Simulation summary

## rhombohedral Al7As2P5 in R3m
MACE-MPA-0 (machine-learned potential) results
lowest q = 0 optical phonon frequency ν_opt (minus sign if imaginary): 49.22 cm⁻¹

## rhombohedral AsGa2In2Sb3 in R-3m, using the In2Ga2PSb3 cell parameters
LDA results
remark: doubtful
N(E) within ~0.2 eV of EF: 0.521 states/eV per atom

## Mg2Zn4Se5Te in Cm, -1% biaxial strain in the (100) plane
GGA-PBEsol results
hole effective mass (harmonic mean over directions): 0.318 m_e
total energy per atom referenced to zero strain: 1.739 meV per atom
average in-plane normal stress (+ tensile, − compressive): -1.058 GPa

## monoclinic CrRbSe2 in C2/c
HSE results
remark: doubtful: it relaxed to a cell whose proportions differ from the given one's by over 8%
computed band gap Eg: 1.7 eV

## tetragonal Al3Ir2Ta in P4/mmm
PET-OMat-S (machine-learned potential) results
formation energy per atom: -0.7 eV atom⁻¹

## rhombohedral Al3As2InSb2 in R3m
MACE-MPA-0 (machine-learned potential) results
K0: 52 GPa

## CrB-type CuZr
GGA-PBEsol results
average volume per atom: 17 Å3/atom

## trigonal C3Si2Sn7 in P3m1, P = 4 GPa
OFR2 results
N(E) within ~0.4 eV of EF: 0.376 states/eV per atom

## caesium silver bismuth chloride double perovskite, biaxial ε∥ = -2.25%, (001) plane
vdW-DF-C09 results
computed min. direct gap: 2.648 eV

## cubic Fe3Zn in Fm-3m
GGA-PBEsol results
formation energy per atom: 0.1 eV atom⁻¹

## trigonal Ba2Sb2Sr in P-3m1
r²SCAN results
lowest q = 0 optical phonon frequency ν_opt (minus sign if imaginary): 59.71 cm⁻¹

## Sc2Sn2O7 in Fd-3m
SevenNet-l3i5 (machine-learned potential) results
K0: 169 GPa